At the GGA-PBEsol level, Rb2LiIrBr6 (space group P-3m1, trigonal) shows a one-third of the trace of the high-frequency dielectric tensor of 3.607 and an isotropically averaged refractive index n(λ → ∞) of 1.899.
At the GGA-PBEsol level, Na2AuPO4 (space group I-42m) (on the lattice of Na2AgPO4) (remark: doubtful) shows a one-third of the trace of the high-frequency dielectric tensor of 3.808 and an isotropically averaged refractive index n(λ → ∞) of 1.951.
At the r2SCAN meta-GGA level, HfThCl8 (space group I-4m2, tetragonal) shows a one-third of the trace of the high-frequency dielectric tensor of 3.826, an isotropically averaged refractive index n(λ → ∞) of 1.956 and a Δn (ne − no) of -0.126.
At the GGA-PBEsol level, SrSeF6 (space group C2/m) shows a one-third of the trace of the high-frequency dielectric tensor of 2.250 and an isotropically averaged refractive index n(λ → ∞) of 1.500.
At the GGA-PBEsol level, ZnTe (space group P63mc) (remark: doubtful) shows a one-third of the trace of the high-frequency dielectric tensor of 8.960 and an isotropically averaged refractive index n(λ → ∞) of 2.993. As measured, ZnTe (F-43m) has an electronic permittivity of 7.3 (optical dielectric constant) and a refractive index of 3.1 (300 K, near band gap, long-wavelength side).
According to r2SCAN+D3(BJ)-ATM, CsVOBr4 (space group C2) (remark: doubtful) has a one-third of the trace of the high-frequency dielectric tensor of 3.696 and an isotropically averaged refractive index n(λ → ∞) of 1.923.
At the r2SCAN meta-GGA level, InGaYP3 (space group P63mc, hexagonal) (remark: doubtful) shows a one-third of the trace of the high-frequency dielectric tensor of 9.072 and an isotropically averaged refractive index n(λ → ∞) of 3.012.
According to GGA-PBEsol, BaMoSe4 (space group I41/a, tetragonal) (remark: doubtful) has a one-third of the trace of the high-frequency dielectric tensor of 9.639 and an isotropically averaged refractive index n(λ → ∞) of 3.105.
At the GGA-PBEsol level, Sn3PbO6 (space group R3, rhombohedral) shows a one-third of the trace of the high-frequency dielectric tensor of 5.417 and an isotropically averaged refractive index n(λ → ∞) of 2.328.
According to GGA-PBEsol, K3AgAu2Cl6 (space group C2/m, monoclinic) has a one-third of the trace of the high-frequency dielectric tensor of 2.416 and an isotropically averaged refractive index n(λ → ∞) of 1.554.
According to GGA-PBEsol, MgSnBr6 (space group R-3, rhombohedral) (+3% biaxial strain in the (0001) plane, other dimensions held) (remark: doubtful) has a one-third of the trace of the high-frequency dielectric tensor of 5.094 and an isotropically averaged refractive index n(λ → ∞) of 2.257.
At the AK13 level, CsRbMg2Cl6 (space group Fm-3m) shows a one-third of the trace of the high-frequency dielectric tensor of 2.449, an isotropically averaged refractive index n(λ → ∞) of 1.565 and a Δn (ne − no) of 0.000.